First-principles data

Task: estimate the DFT-r2SCAN result for SrAlSiP₃ [P2₁].
Answer: highest zone-centre vibration of the computed cell 494.7 cm⁻¹

Q: What does DFT-r2SCAN give for Sr₃CaCl₄Br₄ [Cm]?
A: The highest zone-centre vibration of the computed cell is 208.7 cm⁻¹ and the energy of mixing from SrClBr and CaClBr in the P21/m structure is 3.673 meV/atom.

Q: What does DFT-HSE06 give for In₄AlGaN₆ [Pm]?
A: The highest zone-centre vibration of the computed cell is 692.2 cm⁻¹ and the energy of mixing from In2GaN3 and In2AlN3 in the Pm structure is 0.888 meV/atom.

Task: estimate the PET-OMat-S (machine-learned potential) result for TaZrSi [I4/mmm].
Answer: highest zone-centre vibration of the computed cell 378.9 cm⁻¹

Q: What does r2SCAN+D3(BJ) give for Sr₂TeBrCl [P3m1]?
A: The highest zone-centre vibration of the computed cell is 177.5 cm⁻¹ and the energy of mixing from Sr2TeBr2 and Sr2TeCl2 in the P-3m1 structure is 5.804 meV/atom.

Q: What does r2SCAN+D4 give for Ca2MgN2 [Cc]?
A: The highest zone-centre vibration of the computed cell is 516.1 cm⁻¹ and the energy of mixing from Ca3N2 and Mg3N2 in the R-3c structure is 56.84 meV/atom.

Q: What does PBEsol+D3(BJ) give for Al₂AsP [P-4m2]?
A: The highest zone-centre vibration of the computed cell is 428.2 cm⁻¹.

Task: estimate the PET-OMat-S (machine-learned potential) result for CrV₂ScN [P4/mmm].
Answer: highest zone-centre vibration of the computed cell 699.1 cm⁻¹

Q: What does MACE-MPA-0 (machine-learned potential) give for HfZrMo₃Cr [R3m]?
A: The highest zone-centre vibration of the computed cell is 231.5 cm⁻¹ and the energy of mixing from Hf2Mo3Cr and Zr2Mo3Cr in the R-3m structure is -0.463 meV/atom.

Task: estimate the DFT-HSE06 result for RaMg₂Se₃ [Immm].
Answer: highest zone-centre vibration of the computed cell 287.6 cm⁻¹

Task: estimate the DFT-HSE06 result for AgIn₂AlF₆ [Fm-3m].
Answer: highest zone-centre vibration of the computed cell 545.3 cm⁻¹

Q: What does DFT-PBEsol give for Mg₂TeS [P-4m2]?
A: The highest zone-centre vibration of the computed cell is 314.9 cm⁻¹ and the energy of mixing from MgTe and MgS in the F-43m structure is 46.83 meV/atom.

Task: estimate the DFT-r2SCAN result for MoW₂B₆ [R-3m] (remark: doubtful: the cells may differ in a second way, such as a distortion that only some of them made, so their differences needn't come from the stated change).
Answer: highest zone-centre vibration of the computed cell 887.6 cm⁻¹

Task: estimate the PET-OMat-S (machine-learned potential) result for Fe₂NiSi [Imm2].
Answer: highest zone-centre vibration of the computed cell 319.3 cm⁻¹

Q: What does DFT-r2SCAN give for Si3GeO8 [P2]?
A: The highest zone-centre vibration of the computed cell is 905.0 cm⁻¹ and the energy of mixing from GeO2 and SiO2 in the Pbcn structure is 13.29 meV/atom.

Q: What does PET-OMAD-S (machine-learned potential) give for SrAs₂Se₃S [P1]?
A: The highest zone-centre vibration of the computed cell is 360.1 cm⁻¹ and the energy of mixing from SrAs2S4 and SrAs2Se4 in the P1 structure is -11.07 meV/atom.